Formula & Space group & Functional & Remark & Bulk modulus [GPa] \\
\hline
Ta3Pd & Cmmm & PET-OMat-S (machine-learned potential) & - & 193 \\
CuIr7 & Fm-3m & DFT-PBEsol & - & 355 \\
Zr3Nb2Pt & Cmmm & SevenNet-l3i5 (machine-learned potential) & - & 130 \\
Th2NAsO & Cm & MACE-MPA-0+D3(BJ) (machine-learned potential) & - & 123 \\
FeIn4 & Im-3m & DFT-HSE06 & doubtful & 50 \\
YRhH6 & R-3m & DFT-PBEsol & - & 84 \\
Ti8Co3Ag & P4/mmm & EAM (force field) & - & 115 \\
BaPt2As & I-42d & DFT-PBEsol & - & 75 \\
Al2Se3S2 & Cm & DFT-PBEsol & - & 27 \\
Mo8Ru & I4/mmm & DFT-r2SCAN & - & 274 \\
Mn4HgGaC2 & P-6m2 & MACE-MPA-0 (machine-learned potential) & - & 121 \\
antifluorite K2O & Fm-3m & SevenNet-0 (machine-learned potential) & - & 27 \\